Computed values

With GLLB-SC, we obtain for CuSbOSe (R3m, #160) a theoretical smallest valence-to-conduction band gap at the same k-point of 1.780 eV.
With DFT-PBE, we obtain for Cd3ZnS2Se2 (Pm, #6) (uniaxial strain ε = -0.75% along [010]) an orientationally averaged effective hole mass (harmonic average) of 0.241 m_e, a ΔE vs. the undeformed cell of 0.283 meV per atom and an applied uniaxial stress (σ > 0 for tension) of -0.363 GPa.
With WC, we obtain for rutile VO2 (P42/mnm, #136) ((001) biaxial strain, ε = +2.4%) a N(E) within ~0.2 eV of EF of 0.523 states/eV per atom, a spin polarization near the Fermi level of 81.78 % and a highest spin magnetic moment among all atomic sites of 0.980 Bohr magnetons.
Calculations on cubic K3Sb (Fm-3m, #225) (pressurized to 0.5 GPa) with HSEsol yield a theoretical smallest valence-to-conduction band gap at the same k-point of 1.612 eV. Measurements on K3Sb (cubic, Fm-3m) find a band gap of 1.4 eV (p-type).
Calculations on skippenite (Bi2Se2Te) (R-3m) with rVV10 yield a crystallographic density Dx of 7.326 g/cc, a nearest-neighbor distance averaged over all atoms of 3.004 angstrom, a unit cell dimension a of 4.329 angstrom, a lattice parameter c of 29.47 angstrom and an average of the 6 shortest interatomic distances from the Bi site of 3.114 angstrom. In the lab, it shows a density of 7.94 g/cm³ (skippenite, calculated from X-ray cell) and a = 4.218, c = 29.24 Å (tetradymite type).
Calculations on 39R-SiC ((11-20) biaxial strain, ε = -1.5%) with DFT-PBEsol yield a lattice parameter c of 96.69 angstrom, a crystallographic density Dx of 3.302 g/cc, a nearest-neighbor distance averaged over all atoms of 1.865 angstrom, a minimum first-shell coordination distance d_min of C of 1.864 angstrom, a maximum first-shell C–neighbour separation r_max of 1.877 angstrom and a relative change in the (11-20) interplanar spacing of 0.589 %. In experiments on unstrained SiC (33R, R3m), a = 3.08, c = 83.1 Å. In experiments on unstrained SiC (phase not stated), the density is 3.21 g/cm³ (platelets).
Calculations on CuZnO2 (P-4m2) with optB88-vdW (remark: doubtful: the run may have ended in a false, metastable or unconverged electronic or spin state) yield a N(E) within ~0.2 eV of EF of 0.914 states/eV per atom, a mean Fermi velocity ⟨vF⟩ of 1.655 10⁵ m/s and a highest spin magnetic moment among all atomic sites of 0.000 Bohr magnetons.
Calculations on the iron cobalt nitride Fe2Co2N (P4/mmm, #123) with WC yield a magnetic moment of 1.55 Bohr magnetons per atom.
Calculations on TaSF2 (P4/mmm) (+2% biaxial strain in the (001) plane, other dimensions held) with DFT-PBEsol yield a N(E) within ~0.2 eV of EF of 0.487 states/eV per atom, a mean Fermi velocity ⟨vF⟩ of 4.847 10⁵ m/s and a half-trace of the in-plane stress tensor (compression negative) of 5.171 GPa.
Calculations on PbVO3 (P4mm) with r²SCAN+rVV10 yield a theoretical Eg of 0.36 eV.
Calculations on β-tridymite SiO2 (P63/mmc) (-3% biaxial strain in the (11-20) plane) with PBE+D4 yield a theoretical Eg of 5.25 eV. Experimentally, unstrained SiO2 (quartz, P3121) has a band gap of 9.0 eV (approximate).
With PET-OMAD-S+D3(BJ) (machine-learned potential), we obtain for Ga2TeSe (P-6m2, #187) (P-6m2 ordering, 30% unlike pairs) a cell volume per atom of 25.3 Å^3/atom.